RhCl(PF3)2* → RhCl(PF3)* + PF3* on CO-precovered Rh(211) (7.3 CO/nm²), lateral cell area: 1.78 nm² by RPBE//rev-vdW-DF2 (remark: it may split as it lands) -> activation barrier relative to the adsorbed reactant 0.23 eV
the reaction CH3CCH2* → CH2CCH2* + H* on Mo/Si-terminated tetragonal MoSi2(110) by r2SCAN+rVV10//rev-vdW-DF2 (remark: the same calculation in rev-vdW-DF2 missed its lab check) -> activation barrier relative to the adsorbed reactant 0.28 eV
the reaction Ti(CH3)Cl3* → Ti(CH3)Cl2* + Cl* on Si-terminated C54-TiSi2(111) precovered with 5.9 I per nm², 1.36 nm² cell by optB88-vdW//rev-vdW-DF2 (remark: the same calculation in rev-vdW-DF2 missed its lab check on clean surfaces' barriers; an adsorbed state may be short-lived; the layer has a lower arrangement that the search missed) -> activation barrier relative to the adsorbed reactant 0.39 eV
ZrI4* dissociation to ZrI3* + I* on the (110) face of Al-terminated D0₂₃ (ZrAl3-type) ZrAl3 by r2SCAN+rVV10//rev-vdW-DF2 (remark: the same calculation in rev-vdW-DF2 missed its lab check) -> activation barrier relative to the adsorbed reactant 0.63 eV, saddle-point energy with respect to the gaseous reactant -2.26 eV
the reaction SiH3Cl* → SiH3* + Cl* on Si-terminated IrSi(011) (axes b < a < c) precovered with 7.6 Si per nm², 1.57 nm² cell by RPBE//rev-vdW-DF2 (remark: the reactant is unbound in this method, so this means little) -> activation barrier relative to the adsorbed reactant 0.69 eV
reaction IrCp(CO)2* → Ir(CO)2* + (Cp)* on Ir(100) by rev-vdW-DF2 (remark: this method missed its lab check; an adsorbate's ring lies on the surface, and has nearly left its metal; it probably has a faster way to split) -> activation barrier relative to the adsorbed reactant 0.73 eV
reaction H2* → 2 H* on Si-terminated PtSi(011) (axes b < a < c) precovered with 11.4 F per nm², lateral cell area: 1.58 nm² by r2SCAN+rVV10//rev-vdW-DF2 (remark: the same calculation in rev-vdW-DF2 missed its lab check on clean surfaces' barriers; the surface itself rearranges; the layer rearranges into a lower form than its reference; an adsorbed state may be short-lived; the layer has a lower arrangement that the search missed; counts from the reactant's rearranged layer; the search may have missed a lower arrangement of the layer; may include a further rebuilding of the surface; the layer is metastable) -> activation barrier relative to the adsorbed reactant 1.30 eV
elementary step Al(N(CH3)2)(acac)_ad → Al(acac)_ad + N(CH3)2_ad on the Al/Ru-terminated (110) face of RuAl, acac: acetylacetonate by r2SCAN+rVV10//rev-vdW-DF2 (remark: the same calculation in rev-vdW-DF2 missed its lab check; the slab's lower magnetic state isn't used) -> activation barrier relative to the adsorbed reactant 0.76 eV
SiCl2* dissociation to SiCl* + Cl* over Si-precovered, Si-terminated Mo3Si(110) (14.8 adatoms/nm²), lateral cell area: 1.35 nm² by rev-vdW-DF2 (remark: this method missed its lab check on clean surfaces' barriers; an adsorbed state may be short-lived; the layer has a lower arrangement that the search missed) -> activation barrier relative to the adsorbed reactant 0.45 eV
reaction Ru(dmpd)2* → Ru(CH3C(CH2)CHC(CH2)CH2)(dmpd)* + H* on Ru(10-15) precovered with 1.2 dmpd per nm², 1.69 nm² cell, dmpd: 2,4-dimethylpentadienyl by rev-vdW-DF2 (remark: this method missed its lab check on clean surfaces' barriers; an adsorbed state may be short-lived) -> activation barrier relative to the adsorbed reactant 0.29 eV
the reaction SiBrCl2* → SiBrCl* + Cl* on Si-terminated HfSi(210) (axes b < c < a) by optB88-vdW//rev-vdW-DF2 (remark: the same calculation in rev-vdW-DF2 missed its lab check) -> activation barrier relative to the adsorbed reactant 0.08 eV
the reaction CH3CHCH2* → CH2CHCH2* + H* on Al-terminated Ni2Al3(10-11) by optB88-vdW//rev-vdW-DF2 (remark: the same calculation in rev-vdW-DF2 missed its lab check) -> activation barrier relative to the adsorbed reactant 1.02 eV, saddle-point energy with respect to the gaseous reactant -0.61 eV
AlClI* dissociating to AlCl* + I* on Al/Cu-terminated θ-CuAl2(101) by optB88-vdW//rev-vdW-DF2 (remark: the same calculation in rev-vdW-DF2 missed its lab check) -> activation barrier relative to the adsorbed reactant 0.29 eV
the reaction HfCpCl2* → HfCpCl* + Cl* on Hf/N-terminated HfN(100) by RPBE//rev-vdW-DF2 -> activation barrier relative to the adsorbed reactant 0.53 eV
the reaction MoO2F2* → MoOF2* + O* on Mo(110) precovered with 10.7 CO per nm², 1.12 nm² cell by RPBE//rev-vdW-DF2 (remark: the layer rearranges into a higher form than its reference, and a lower one may exist; the reactant is unbound in this method, so this means little) -> activation barrier relative to the adsorbed reactant 1.05 eV
dissociation of adsorbed SiHCl3 into SiCl3* and H* on Si-terminated WSi2(112) (tetragonal phase) bearing 4.8 CH3 per nm², lateral cell area: 1.24 nm² by rev-vdW-DF2 (remark: this method missed its lab check on clean surfaces' barriers; the layer rearranges into a higher form than its reference, and a lower one may exist) -> activation barrier relative to the adsorbed reactant 1.53 eV, saddle-point energy with respect to the gaseous reactant 1.26 eV
SiH2Cl2(a) → SiH2Cl(a) + Cl(a) on Si-terminated TaSi2(10-12) predosed to a coverage of 17.7 Ta atoms/nm², lateral cell area: 1.53 nm² by optB88-vdW//rev-vdW-DF2 (remark: the same calculation in rev-vdW-DF2 missed its lab check on clean surfaces' barriers; the surface itself rearranges; an adsorbed state may be short-lived; it may split as it lands; the layer has a lower arrangement that the search missed; further bonds break past the saddle) -> activation barrier relative to the adsorbed reactant 0.01 eV
surface reaction Co(CH2CHCH2)(CO)3_ads → Co(CH2CHCH2)(CO)2_ads + CO_ads at the Co/Si-terminated (110) surface of CoSi2 by r2SCAN+rVV10//rev-vdW-DF2 (remark: the same calculation in rev-vdW-DF2 missed its lab check; an adsorbed state has a lower form, perhaps behind a barrier; DFT didn't follow the whole path) -> activation barrier relative to the adsorbed reactant 0.12 eV
CHCHCHCHCH(a) → CHCHCH(a) + C2H2(a) at the Al-terminated NiAl(100) surface by r2SCAN+rVV10//rev-vdW-DF2 (remark: the same calculation in rev-vdW-DF2 missed its lab check) -> activation barrier relative to the adsorbed reactant 0.75 eV
surface reaction CH3CH(CH3)NC(CH2)NCH(CH3)CH3* → CH3CH(CH3)NC(CH2)NC(CH3)CH3* + H* over η2-CuAl(001) (Al/Cu termination, b < c < a setting) by RPBE//rev-vdW-DF2 -> activation barrier relative to the adsorbed reactant 1.34 eV
decomposition of adsorbed Zn(C2H5)F to adsorbed ZnF and adsorbed C2H5 on the Pt(111) surface by RPBE//rev-vdW-DF2 (remark: the saddle is mainly another motion than the bond's breaking) -> activation barrier relative to the adsorbed reactant 0.20 eV, saddle-point energy with respect to the gaseous reactant 0.00 eV
reaction Si2Cl6* → 2 SiCl3* on Co/Si-terminated CoSi(100) precovered with 20.5 Co per nm², lateral cell area: 1.17 nm² by rev-vdW-DF2 (remark: this method missed its lab check on clean surfaces' barriers; it may split as it lands; the path may rise further; only an estimate, as no saddle converged; further bonds break past the saddle) -> activation barrier relative to the adsorbed reactant 0.00 eV
the reaction Ta(CH3O)2(NH2)* → Ta(CH3O)2(NH)* + H* on N-terminated ε-TaN(10-11) by optB88-vdW//rev-vdW-DF2 (remark: the same calculation in rev-vdW-DF2 missed its lab check; the barrier may be too low, as DFT didn't follow the whole path) -> activation barrier relative to the adsorbed reactant 0.64 eV